vacancy of oxygen at the 180-degree domain wall on (100) in polar orthorhombic (Pca21) HfO$_{2}$, defect of charge +1 at the 3-coordinated O site (0.25, 0.75, 0.25) in paraelectric parent coordinates, one per 51 Å² of wall, tetragonal pattern unreversed, polar layers unshifted, oxygen staying within its cation tetrahedron as the wall advances; r2SCAN on r2SCAN+rVV10 geometries (remark: not checked against measurements; depends on the cell's width); energy barrier for moving the defect-free domain wall over the same wall area: 0.321 eV
Si dopant on the Hf site at the 180° (010) domain wall in orthorhombic Pca2_1 HfO$_{2}$, with the tetragonal pattern reversed and the polar layers in register, which is locally Pbca, at -2% biaxial strain across the polar axis, charge 0, defect at (0, 0, 0) of the non-polar parent's cell, one defect per 52 Å² of wall, wall moving with oxygen crossing the cation plane; PBEsol on r2SCAN+rVV10 geometries (remark: not checked against measurements); energy barrier for moving the defect-free domain wall over the same wall area: 0.724 eV
Al dopant on the Hf site at the 180° (010) domain wall in orthorhombic Pca2_1 HfO$_{2}$, tetragonal pattern not reversed, polar layers in register, biaxially strained -1% across the polar axis, charge -1, defect at (0, 0, 0) of the non-polar parent's unit cell, 53 Å² of wall per defect, wall moves with O kept in its cation tetrahedron; HSE06 on r2SCAN+rVV10 geometries (remark: not checked against measurements); energy barrier for moving the defect-free domain wall over the same wall area: 0.193 eV
Nb dopant on the Hf site at the 180° (100) domain wall in orthorhombic Pca2_1 HfO$_{2}$, tetragonal mode flipped across the wall, polar layers aligned, charge state +1, fractional position (0, 0, 0) in the non-polar parent cell, 1 defect per 51 Å² of wall, O passing through the cation plane as the wall moves; r2SCAN on r2SCAN+rVV10 geometries (remark: not checked against measurements); energy barrier for moving the defect-free domain wall over the same wall area: 0.090 eV
Y dopant on the Hf site at the 180° (010) domain wall in orthorhombic Pca2_1 HfO$_{2}$, tetragonal pattern not reversed, polar layers in register, biaxially strained +1% across the polar axis, charge -1, defect at (0, 0, 0) of the non-polar parent's unit cell, 53 Å² of wall per defect, wall moves with O kept in its cation tetrahedron; r2SCAN on r2SCAN+rVV10 geometries (remark: not checked against measurements); energy barrier for moving the defect-free domain wall over the same wall area: 0.330 eV
N in place of O at the head-to-tail 90° domain wall on (101) in tetragonal PbTiO3, charge -1, defect at (0.5, 0, 0.5) of the non-polar parent's cell, one defect per 89 Å² of wall; r2SCAN+rVV10 (remark: not checked against measurements; a lower bound); energy barrier for moving the defect-free domain wall over the same wall area: 0.043 eV
proton bound to O at the head-to-tail 90° domain wall on (101) in tetragonal PbTiO3, charge: +1, defect position (nonpolar parent cell): (0, 0.5, 0.5), domain-wall area per defect: 89 Å²; PBEsol on r2SCAN+rVV10 geometries (remark: not checked against measurements; a lower bound); energy barrier for moving the defect-free domain wall over the same wall area: 0.047 eV
In in place of Zn at the 180° domain wall on (21-30) in wurtzite ZnO, an IDB* with a kink every 2½ cells, whose step moves those kinks, charge +1, one defect per 89 Å² of wall; r2SCAN+rVV10 (remark: not checked against measurements); energy barrier for moving the defect-free domain wall over the same wall area: 0.491 eV
La substituting for Hf paired with an O vacancy at the 180° domain wall on (100) in polar orthorhombic (Pca2₁) HfO$_{2}$, tetragonal pattern inverted, polar layers in register, defect in charge state +1 at (0, 0, 0) and (-0.25, -0.25, 0.25) (non-polar parent cell), 3-fold O site, wall coverage 1 per 51 Å², O-crossing path for wall motion through the cation plane; LDA on r2SCAN+rVV10 geometries (remark: not checked against measurements); energy barrier for moving the defect-free domain wall over the same wall area: 0.124 eV